| Crystal | Space group | System | Functional | Remark | Result |
|---|---|---|---|---|---|
| Ta3TiC4 | Pm-3m | P substitutional on C (next to 6 Ta), on 1 of 16 sublattice sites | DFT (r2SCAN) | - | density of states N(E) averaged over approximately EF ± 0.4 eV 0.298 states/eV per atom |
| GaAl2P3 | - | (010) film, about 12 Å thick ({110} on the underlying cubic axes), with Sb for the outermost P | DFT (PBEsol) | - | E_vac − E_CBM 4.17 eV |
| MgCdHf2Re4Fe4 | P1 | - | DFT (PBEsol) | - | magnetic moment per atom 0.37 μB per atom |
| cubic potassium tetrahydroborate(110) surface | F-43m | slab thickness = 9.5 Å | RPBE+D3 | - | E_surf 0.28 J/m2 |
| Ga3Al2P2As3(11-20) surface | R3m | slab thickness = 6.0 Å | PBE+D3 | doubtful: it includes the strain energy of another functional's geometry | E_surf 0.92 J/m2 |
| MgCdZn6O8 | Cm | - | DFT (r2SCAN) | - | V/N 12.3 Å³/atom |
| 1T-HfSe2 | P-3m1 | - | PBE+D3(BJ) | - | formation energy per atom -1.34 eV per atom |
| TaGa3 | - | (100) thin film, approx. thickness 10 Å, Cd instead of the outermost Ga | revPBE | - | density of states N(E) averaged over approximately EF ± 0.2 eV 0.603 states/eV per atom |
| Sr4CuCoN4(100) surface | C2/m | slab thickness = 18.6 Å | DFT (r2SCAN) | - | E_vac − E_CBM 1.74 eV |
| bismuth oxytelluride(100) surface | I4/mmm | slab thickness = 3.9 Å | PET-MAD-S 1.6 (machine-learned potential) | - | E_surf 0.38 J/m2 |
| InGa3As3Sb | Cm | - | DFT (PBEsol) | - | unit-cell parameter a 13.78 angstrom; lattice constant b 4.161 angstrom; lattice constant c 7.211 angstrom; crystal density 5.465 g/cc; mean nearest-neighbour (NN) spacing 2.497 angstrom; lattice parameter β (conventional cell) 99.82 ° |
| Mo2S3Se | Cm | isolated sheet, thickness 1 layer | PBE+D3(BJ) | doubtful | E_vac − E_CBM 4.27 eV |